crystal & system & method & remark & reaction energy of the ligand's uptake [eV] \\
\hline
(100) HfF$_4$ with one additional HfF$_4$ unit & reaction Hf(C2H5)3* + F* + Zn(C2H5)2(g) → Hf(C2H5)4* + ZnF(C2H5)(g) at the added Hf atom (originally bonded to 6 F), 1.52 nm² slab cell & HSE06-D3(BJ)//r²SCAN+rVV10 & not checked against measurements & 1.80 \\
bare monoclinic ZrO2(-111) & reaction Zr(CH3COO)3* + CH3COOH(g) → Zr(CH3COO)4* + H* (on O) at a top Zr atom (originally bonded to 6 O), 1.33 nm² cell & RPBE//r²SCAN+rVV10 & not checked against measurements; a state may be metastable & 0.78 \\
6-coordinate surface site on α-AlF$_3$(01$\bar{1}$2) & reaction Al(OH)2* + F* + H2O(g) → Al(OH)3* + HF(g) at a top Al atom (originally bonded to 6 F), 1.92 nm² slab cell & rev-vdW-DF2//r²SCAN+rVV10 & not checked against measurements; a state may be metastable & 0.13 \\